| crystal | space group | case | theory | remark | calculated Eg (direct) [eV] |
|---|---|---|---|---|---|
| BaAgP | P-6m2 | -4.5% uniaxial strain along [0001], other dimensions held | DFT (PBEsol) | doubtful: the gap is so narrow that the bands may be crossed or inverted | 0.842 |